Simulation summary

Task: estimate the HSE06 result for rhombohedral SbScO3 [R3m].
Answer: volume 14.9 Å³/atom

Q: What does PET-OMat-S (machine-learned potential) give for cubic CsTaCl6 [F-43m]?
A: The volume is 37.8 Å³/atom.

Q: What does rev-vdW-DF2 give for tetragonal Ti4MoIr3 [I4/mmm]?
A: The volume is 14.9 Å³/atom.

Q: What does r²SCAN give for tetragonal Cs2Lu2Bi2S [I4/mmm] (uniaxially strained by +2.4% along [100])?
A: The volume is 38.6 Å³/atom.